Computed values

| formula | symmetry | functional | result |
|---|---|---|---|
| NbFeRh₂ | P4/mmm | r²SCAN | Fermi velocity (RMS average) 4.59 10⁵ m/s |
| SrIrB | Cmce | r²SCAN | Fermi velocity (RMS average) 4.11 10⁵ m/s |
| Ca5Hg3 | I4/mcm | r²SCAN | Fermi velocity (RMS average) 3.50 10⁵ m/s; ratio of the second-smallest to the smallest plasma frequency 1.0 |
| ZrTiNi₃Pt₃ | P6₃/mmc | r²SCAN | Fermi velocity (RMS average) 2.54 10⁵ m/s |
| Ta3NbC2S4 | P3m1 | r²SCAN | Fermi velocity (RMS average) 6.16 10⁵ m/s; mean in-plane plasma energy ħω_p from r²SCAN 4.85 eV |
| Mg₇Ge₄ | P4̄3m | r²SCAN | Fermi velocity (RMS average) 4.31 10⁵ m/s |
| NbMnGe | Pnma | r²SCAN | Fermi velocity (RMS average) 2.77 10⁵ m/s; ωp↑² − ωp↓² (↑ majority spin, ↓ minority spin) -0.8 eV² |
| FeIr₃ | Cmmm | r²SCAN | Fermi velocity (RMS average) 4.75 10⁵ m/s |
| W5SiB2 | I4/mcm | r²SCAN | Fermi velocity (RMS average) 4.98 10⁵ m/s |
| Ba4Pd3Si5 | Pmm2 | r²SCAN | Fermi velocity (RMS average) 2.71 10⁵ m/s |
| V₂Ni₃P₃ | Amm2 | r²SCAN | Fermi velocity (RMS average) 2.13 10⁵ m/s |
| Ag₇BiO₈ | Fm3̄m | r²SCAN | Fermi velocity (RMS average) 4.49 10⁵ m/s |
| LaZnPb | P6₃/mmc | r²SCAN | Fermi velocity (RMS average) 3.44 10⁵ m/s; ratio of the second-smallest to the smallest plasma frequency 1.4 |
| Heusler MgNi₂Sb | - | r²SCAN | Fermi velocity (RMS average) 6.81 10⁵ m/s |
| CoGa₁₀ | P4/mmm | r²SCAN | Fermi velocity (RMS average) 9.08 10⁵ m/s; largest plasma frequency divided by the smallest 1.51 |
| CaIr₂B₂ | Fddd | r²SCAN | Fermi velocity (RMS average) 4.86 10⁵ m/s |